Q: What does r²SCAN give for europium magnesium hydride (EuMg₂H₆) (space group P4/mmm)?
A: The ε′(633 nm) is 4.4 and the optical dielectric constant (imaginary part, 633 nm) is 1.2.

Q: What does r²SCAN give for Mg4IrAu3 (space group P4/mmm)?
A: The ε′(633 nm) is -22 and the optical dielectric constant (imaginary part, 633 nm) is 17.

Task: estimate the r²SCAN result for the Sr-Sc-In compound SrScIn (space group P6₃/mmc).
Answer: ε′(633 nm) -4.9 and optical dielectric constant (imaginary part, 633 nm) 15

Q: What does r²SCAN give for Au1 Pd1 Rh1 Zn3 Zr3 (space group P-6)?
A: The ε′(633 nm) is 2.2 and the optical dielectric constant (imaginary part, 633 nm) is 26.